Calculated properties

| Crystal | Symmetry | Theory | Result |
|---|---|---|---|
| LiMn2CuP2 | P-4m2 | HSE06 hybrid DFT | computed direct gap Eg^dir 1.75 eV; mass density 4.19 g/cm³ |
| LaPd2Bi2 | P4/nmm | r2SCAN meta-GGA | volume 24.9 Å³ per atom |
| Ba2AuBi | Fm-3m | r2SCAN meta-GGA | mass density 7.76 g/cm³; energy relative to the most stable decomposition products 25 meV/atom; cohesion energy 3.47 eV per atom |
| Fr2TlBr5 | P4/mmm | r2SCAN meta-GGA | volume 43.9 Å³ per atom |